Within GGA-PBEsol, rhombohedral Na4BaAs2 in R-3m is found to have a lowest optical phonon at the zone centre (negative if imaginary) of 63.27 cm⁻¹.
Within SevenNet-l3i5 (machine-learned potential), the rhombohedral Zr3O2 (10-11) surface in R-3c (6.9 Å thin film) is found to have a surface energy of 0.70 J/m2.
Within r2SCAN meta-GGA, the tetragonal LaScZn2 (110) surface in P4/mmm (4.9 Å thin film) is found to have a work function of 3.21 eV.
The neutral point defect Al_{Zn} in hexagonal Ti2ZnAl3 in P63/mmc (36 atoms per supercell) was studied in GGA-PBEsol, where its density of states within about 0.4 eV of the Fermi level equals 0.645 states/eV per atom.
The point defect Ca_{Sr} (5-fold site) in hexagonal Sr5InGa5 in P-6m2 (1/15 substitution) was studied in HSE06 hybrid DFT, where its substitution energy equals -0.09 eV.
A 2D slab of trigonal nickel monoselenide (NiSe) in P-3m1 (2L) was studied in HSE06 hybrid DFT, where its density of states within about 0.2 eV of the Fermi level equals 0.557 states/eV per atom.
the orthorhombic Ca6IrAg5 (010) surface in Cmmm (7.6 Å thin film) was studied in MACE-MPA-0 (machine-learned potential), where its surface energy equals 0.51 J/m2.
The neutral point defect Va_{Pd} (12-fold site) in hexagonal Pd6SnSb2 in P-62m (27 atoms per supercell) was studied in HSE06 hybrid DFT, where its density of states within about 0.4 eV of the Fermi level equals 0.333 states/eV per atom.
Within r2SCAN meta-GGA, monoclinic CaIn2Te2S2 in C2 is found to have a hole mass (harmonic mean over directions) of 1.228 m_e.
Within BEEF-vdW, the cubic RuCuAl2 (110) surface in Fm-3m (6.3 Å thin film) is found to have a density of states within about 0.2 eV of the Fermi level of 0.448 states/eV per atom.
Within SG4, the hexagonal Y2Rh3Si (10-10) surface in P63/mmc (14.2 Å thin film) is found to have a density of states within about 0.2 eV of the Fermi level of 0.594 states/eV per atom.
The neutral point defect Va_{Sc} (site 2 of 2) in monoclinic MgSc2TaN4 in P2/m (32 atoms per supercell) was studied in HSE06 hybrid DFT, where its density of states within about 0.4 eV of the Fermi level equals 0.045 states/eV per atom.
the hexagonal Sc6ZnBi2 (10-10) surface in P-62m (13.5 Å thin film) was studied in HSE06 hybrid DFT (remark: doubtful: it includes the strain energy of another functional's geometry), where its surface energy equals 1.06 J/m2.
the cubic PtNiAl2 (110) surface in Fm-3m (10.5 Å thin film) was studied in r2SCAN meta-GGA, where its density of states within about 0.2 eV of the Fermi level equals 0.434 states/eV per atom.
Within r2SCAN meta-GGA, hexagonal WAl5 in P6322 is found to have a density of states within about 0.4 eV of the Fermi level of 0.183 states/eV per atom.
Within HISS, the point defect Cl_{Te} (site 1 of 2) in triclinic ordered SnS1.5Te0.5 in P1 (1/4 substitution) is found to have a density of states within about 0.4 eV of the Fermi level of 0.163 states/eV per atom.
Br substituting for Se (5-fold site) in IrIn6Se2S in P1 (1 in 6) was studied in GGA-PBEsol, where its substitution energy equals -0.57 eV.
monoclinic InGaTe3 in P21/c was studied in MACE-MPA-0 (machine-learned potential), where its energy of formation equals -0.33 eV/atom.
Within r2SCAN meta-GGA, the point defect Al_{Si} in monoclinic MgInSiN3 in Cc (1/8 substitution) is found to have a lattice constant a of 9.926 Å, a lattice constant b of 5.730 Å, a lattice constant c of 5.132 Å, a mean distance from the doped site to its 4 nearest neighbours of 1.864 Å and a change in volume per atom of 0.873 %.
rhombohedral PbZnTe2 in R3m was studied in SCAN, where its mean electron mass equals 0.17 m_e.
The (110) surface of HfTiNbSn in P4mm (7.4 Å film) was studied in GGA-PBEsol, where its surface energy equals 1.69 J/m2.
HfCrN in P4/nmm was studied in PBEsol+SOC, where its density of states within about 0.4 eV of the Fermi level equals 0.511 states/eV per atom.
Within r2SCAN meta-GGA, the (001) surface of Ti2NbCo3 in Imma (11.7 Å film) is found to have a surface energy of 2.52 J/m2.
Within PBEsol+DMFT, the point defect P_{Sn} in half-Heusler TaCoSn (1/8 substitution) is found to have a largest lasting moment of a d shell in the paramagnet of 0.058 μB and a largest instantaneous moment of a d shell of 1.379 μB.
The point defect Bi_{Zn} in tetragonal ZnAl2GeN4 in I-42m (1/5 substitution) was studied in MACE-MPA-0 (machine-learned potential), where its substitution energy equals 3.52 eV.
Within r²SCAN+SOC, the point defect Au_{Ag} (next to 8 Ag and 4 Zn) in monoclinic Ag4Zn in C2/m (1/28 substitution) (remark: doubtful: it includes the strain energy of another functional's geometry) is found to have a substitution energy of -0.36 eV.
cubic AgCuAl6 in Fm-3m was studied in N12 (remark: doubtful), where its density of states within about 0.4 eV of the Fermi level equals 0.389 states/eV per atom.
cubic Ti3Mo in Fm-3m was studied in PET-OMat-S (machine-learned potential) (remark: doubtful: the cell and its end members may not have kept one structure), where its energy of mixing from Mo and Ti in the Im-3m structure equals -75.10 meV/atom.
Within SCAN+rVV10, the point defect Rh_{Cd} in tetragonal copper cadmium germanium selenide (1/5 substitution) (remark: doubtful: the moment doesn't fit the electron count, so bands are partly filled on this k-mesh) is found to have a net spin moment of the cell of 0.845 μB and a largest spin moment on one atom of 0.372 μB.
Within r2SCAN meta-GGA, the point defect Sc_{Ca} (next to 4 Ag and 4 Zn) in tetragonal Ca3Ag2Zn in P4/mmm (1/12 substitution) is found to have a density of states within about 0.4 eV of the Fermi level of 0.645 states/eV per atom.
The (110) surface of Ta5Mo4Pt in P4/mmm (9.1 Å film) was studied in HSE06 hybrid DFT, where its computed band gap equals 0.00 eV.
the hexagonal Sc3Ru3BP2 (10-10) surface in P-62m (11.3 Å thin film) was studied in r2SCAN meta-GGA, where its mean distance to the nearest neighbour equals 2.434 Å, its distance between the film's outermost nuclei equals 9.918 Å and its shortest distance between two atoms equals 2.269 Å.